compound; case; method; remark; ΔE_seg from a substitutional site in bulk RhAl (negative = attractive) [eV]
RhAl (CsCl prototype), Σ5 (310)[001] symmetric tilt GB, S on Rh site; substitutional at the most open Rh site, one solute per 0.84 nm²; r2SCAN; "not checked against measurements; the solute relaxes over 1 Å off that site"; -2.00